Computed values

| Formula | Space group | Method | Result |
|---|---|---|---|
| Sr3Al3Ge2NbO14 | P321 | HSE | D_calc 4.413 g/cm³; ⟨d_NN⟩ 1.862 Å; cell parameter a 8.330 Å; unit-cell edge length c 5.046 Å; average nearest-neighbor distance at the 4-coordinate Al site 1.774 Å |
| Y3Ni3Mg2N2 | R-3m | r²SCAN | D_calc 5.144 g/cm³; ⟨d_NN⟩ 2.167 Å; cell parameter a 6.583 Å; unit-cell edge length c 26.80 Å; average distance from the Mg site to its first coordination shell 2.530 Å |